DFT results

We ran r2SCAN+rVV10 on H2O adsorbed on amorphous SiO2 (F: 4.1 nm⁻²) (coverage 0.69 per nm², intact) (remark: one small patch, and a learned potential made the glass; the surface is metastable, as it has a lower form) and found that its shortest hydrogen bond (O-H···O, from the adsorbate's H to the acceptor) is 2.15 Å and its largest change in O-H bond length on adsorption is 0.002 Å.